DFT results

Q: What does r2SCAN with HSE06 band edges give for Zr2Ni on diamond(001) (remark: this method failed its lab check)?
A: The electron Schottky barrier is 3.77 eV and the hole Schottky barrier is 1.52 eV.

Task: estimate the r2SCAN result for a La<sub>5</sub>Si<sub>3</sub>/Si(111) Schottky contact, with Zr segregated at the interface.
Answer: interfacial energy γ -0.13 J m⁻²